Simulation summary

r2SCAN gives quartz (silicon dioxide) in P3_221, #154 a mean electronic dielectric constant ε∞ of 2.383, a n∞ (orientational average) of 1.544 and a double refraction (ne − no) of 0.009. In experiments on SiO2 (P3221), the electronic permittivity is 2.4 (α-quartz), the refractive index is 1.5 (quartz, mean value) and the size of the birefringence is 0.0091 (quartz, single crystal, at 589 nm, positive uniaxial). r2SCAN predicts that strontium trisulfide in P-42_1m, #113 has a mean electronic dielectric constant ε∞ of 5.690 and a n∞ (orientational average) of 2.385. r²SCAN+D3(BJ) gives Sr3Al2As4 in C2/c (+0.75% biaxial strain in the (100) plane) a mean electronic dielectric constant ε∞ of 7.975 and a n∞ (orientational average) of 2.824. r2SCAN predicts that In4SnO8 in C2/m, #12 has a mean electronic dielectric constant ε∞ of 4.043 and a n∞ (orientational average) of 2.011. PBEsol predicts that LiLa2AuO2Te2 in P-4m2, #115 (+0.75% biaxial strain in the (001) plane) (remark: doubtful) has a mean electronic dielectric constant ε∞ of 8.842 and a n∞ (orientational average) of 2.974. PBEsol gives In2GaAl2N5 in R3m, #160 (+2% uniaxial strain along [1-100]) (remark: doubtful) a mean electronic dielectric constant ε∞ of 6.523 and a n∞ (orientational average) of 2.554. r²SCAN+D3(BJ)-ATM predicts that Ca2YAgSe4 in P2/m, #10 has a mean electronic dielectric constant ε∞ of 6.332 and a n∞ (orientational average) of 2.516. r2SCAN predicts that Na2LaBiTe2S2 in P2/m has a mean electronic dielectric constant ε∞ of 7.244 and a n∞ (orientational average) of 2.692.